Calculated properties

Q: What does r2SCAN meta-GGA give for a neutral Pt vacancy in Ca2Pt2Pb (Fdd2) (Pt-rich)?
A: The formation energy is 1.28 eV.

Q: What does r2SCAN meta-GGA give for a neutral Sr vacancy in Sr2Au3Ga2 (Cmcm) (Sr-rich)?
A: The formation energy is 2.44 eV.

Task: estimate the r2SCAN meta-GGA result for a neutral In-site vacancy (V_In) in AgInSe4Sn (I-4, No. 82) (in the indium-rich limit).
Answer: formation energy 3.58 eV

Task: estimate the r²SCAN+rVV10 result for a neutral Se-site vacancy (v_Se) in AgRb2Se4V (Fddd, No. 70) (in the selenium-rich limit).
Answer: formation energy 2.57 eV

Q: What does r2SCAN meta-GGA give for a neutral Co-site vacancy (V_Co) in AlCo4Fe3 (P4/mmm, No. 123) (in the cobalt-rich limit)?
A: The formation energy is 1.99 eV.

Task: estimate the r²SCAN+rVV10 result for a neutral Te-site vacancy (V_Te) in Ga2MgTe4 (I-4, No. 82) (in the tellurium-rich limit).
Answer: formation energy 2.51 eV

Q: What does r2SCAN meta-GGA give for a neutral O-site vacancy (V_O) in wurtzite BeO (P63mc, No. 186) (in the oxygen-rich limit)?
A: The formation energy is 8.01 eV.

Q: What does r2SCAN meta-GGA give for a neutral Fe-site vacancy (V_Fe) in FeIr (Pm-3m, No. 221) (in the iron-rich limit)?
A: The formation energy is 1.48 eV.